Computed values

With vdW-DF-C09, we obtain for a sheet of BiSbSe3 a calculated minimum vertical band gap of 1.162 eV.

With r²SCAN, we obtain for CeCuSn (space group P63/mmc, no. 194) (remark: doubtful: the average over energy may be far from the value at the Fermi level itself, and can even change the other way) a mean density of states in a window of roughly ±0.4 eV centred on E_F of 1.086 states/eV per atom and a spin polarization P close to the Fermi level of 75.45 %.

With PBE+D3(BJ), we obtain for NaLiTeSe (space group P3m1, no. 156) (2 + 2 superlattice) (remark: doubtful: it includes the strain energy of another functional's geometry) a formation energy per atom of -0.73 eV/atom.

With LAK, we obtain for SnPtS2SeTe (space group Pm, no. 6) (1 + 1 superlattice) (remark: doubtful) an effective mass of electrons of 0.74 m_0.

With PET-MAD-S 1.6+D3(BJ) (machine-learned potential), we obtain for an atomically thin sheet of ZrSSe a formation energy per atom of -1.65 eV/atom.

Calculations on Ti4P2IBr (space group P-6m2, no. 187) (1 + 1 superlattice) with revTPSS yield a mean density of states in a window of roughly ±0.4 eV centred on E_F of 0.493 states/eV per atom.

Calculations on Hf2Zr2H7O (space group Pm, no. 6) (2 + 2 superlattice) with PBE yield a formation energy per atom of -0.85 eV/atom.

Calculations on PtIrCo (space group P3m1, no. 156) with PW91 (remark: not the ground state) yield a mean density of states in a window of roughly ±0.4 eV centred on E_F of 1.287 states/eV per atom, a spin polarization P close to the Fermi level of -9.14 % and a largest single-site spin moment (m_max) of 1.544 Bohr magnetons.

Calculations on Cd2MgZnS2Se2 (space group P3m1) (1 + 1 superlattice) with MACE-MPA-0 (machine-learned potential) yield an incompressibility of 49 GPa.

With PET-MAD-S 1.6 (machine-learned potential), we obtain for HfTiTa2N4 (space group Pmm2, no. 25) (1 + 1 superlattice) a V/N of 10.5 Å^3/atom.

Calculations on Ti2TaNbRu4 (space group P4/mmm) (1 + 1 superlattice) with MACE-MPA-0 (machine-learned potential) yield a formation energy per atom of -0.53 eV/atom.

Calculations on Co3Ni3N2 (space group P312, no. 149) (2 + 2 superlattice) with PBEsol yield a V/N of 9.3 Å^3/atom.

Calculations on Pb2MnSe2Te (space group P3m1, no. 156) with PET-OMat-S (machine-learned potential) yield an incompressibility of 43 GPa.

With PBE, we obtain for BaSrZrSnO6 (space group P4mm) (1 + 1 superlattice) an orientationally averaged effective hole mass (harmonic average) of 1.306 m_0.

With PBE+D3(BJ), we obtain for an atomically thin sheet of PtClBr (two layers, turned 180°, Br over Br) a mean density of states in a window of roughly ±0.2 eV centred on E_F of 1.887 states/eV per atom and a binding energy per unit area between the two layers of 0.381 J m-2.

Calculations on W2VCrN4 (space group Pmm2) (2 + 2 superlattice) with PET-OMat-S (machine-learned potential) yield a formation energy per atom of -0.54 eV/atom.